Calculated properties

NbMoAg2Al4 (space group P-4m2), lattice fixed to that of NbMoCu2Al4
functional: HSE12s
mean density of states in a window of roughly ±0.2 eV centred on EF: 0.382 states/eV per atom